DFT results

GeSi₄C₅ (space group P3m1), lattice fixed to that of SnSi₄C₅
functional: HSE06@PBE
calculated E_gap: 2.50 eV

ZnGaPS (space group R3m), ε_biax = -0.5% in the (0001) plane
functional: DFT-LDA
calculated E_gap: 1.69 eV

Ta2VC3 (space group P-6), on the lattice of Ta2VN3
functional: GGA-PBE
calculated E_gap: 0.00 eV

Pb₃S₂Se (space group P2/m)
functional: GGA-PBEsol
remark: doubtful: the gap is so narrow that the bands may be crossed or inverted
calculated E_gap: 0.04 eV

PbSiC₂ (space group P3m1)
functional: HSE06@PBE
calculated E_gap: 1.15 eV

Ba2CeZrO6 (space group P4/mmm)
functional: LAK
calculated E_gap: 2.69 eV

YSc4GaN6 (space group Cmmm), +1.6% biaxial strain in the (010) plane
functional: GGA-PBEsol
calculated E_gap: 0.15 eV

RbNaH₂O₂ (space group Pm)
functional: PBE0
calculated E_gap: 4.87 eV

CoSe (space group P63/mmc), at 1.5 GPa
functional: GGA-PBE
calculated E_gap: 0.00 eV

GeSi₃O₈ (space group P2/m), lattice fixed to that of ZrSi₃O₈
functional: HSE06@PBE
calculated E_gap: 4.26 eV

Tl3SbTe3 (space group R3m)
functional: GGA-PBEsol
calculated E_gap: 0.17 eV

cubic CsSnBr₃ (space group Pm3̄m), +2.4% biaxial (111) strain at constant perpendicular cell length
functional: GW (G0W0 from PBE)
calculated E_gap: 1.05 eV